Calculated properties

Crystal & Case & Theory & Remark & p-type Schottky barrier height (Fermi level to oxide VBM) [eV] \\
\hline
a stack of amorphous ZrO2 between Pt(111) electrodes & interface 1 & DFT-PBEsol & one small model of the interface; the same calculation in HSE06 failed its lab check on electron barriers & 1.37 \\